Computed values

Ca3Pd4Bi2 in C2/m was studied in r²SCAN, where its cell parameter a equals 10.24 Å, its b equals 4.637 Å, its c lattice constant equals 9.003 Å, its calculated density equals 7.517 g/cm³, its mean distance to the closest neighbouring atom equals 2.796 Å and its ∠(a, c) of the conventional cell equals 95.06 deg.